First-principles data

We ran HSEsol on the (100) surface of V4Cr5 in I4/mmm (8.6 Å film) (remark: doubtful: it includes the strain energy of another functional's geometry) and found that its surface formation energy is 3.96 J m-2.
When iridium (0001) in P6₃/mmc, #194 (t_film = 4.4 Å) is calculated with WC (remark: doubtful: it includes the strain energy of another functional's geometry), the surface formation energy is 2.62 J m-2.
We ran SOGGA on Ni₂RuY₃ (110) in P4/mmm, #123 (t_film = 9.4 Å) (remark: doubtful: it includes the strain energy of another functional's geometry) and found that its surface formation energy is 1.48 J m-2.
We ran DFT (r2SCAN) on Ni₅PdCo (11-20) in R3m, #160 (t_film = 3.8 Å) and found that its surface formation energy is 2.18 J m-2.